compound & symmetry & case & functional & result & measured \\
\hline
ordered Al0.5Ga0.5P & P3m1, No. 156 & -1% biaxial strain parallel to (0001) & GGA-PBE & lattice constant a 3.843 Å; lattice constant c 6.414 Å; density 3.212 g/cm³; mean distance to the nearest neighbour 2.365 Å; shortest distance from Al to its first shell of neighbours 2.362 Å; longest distance from Al to its first shell of neighbours 2.388 Å & - \\
ordered W0.25Mo0.75 & P2/m, No. 10 & - & GGA-PBEsol & bulk modulus 292 GPa & - \\
HgSe & P3_221, No. 154 & - & r²SCAN & calculated smallest direct gap 1.477 eV & HgSe (F-43m): band gap 0.0 eV (zero-gap material) \\
CoIrCl6 & - & 2D form, +1.5% in-plane biaxial strain & GGA-PBE & electron affinity 5.4 eV & - \\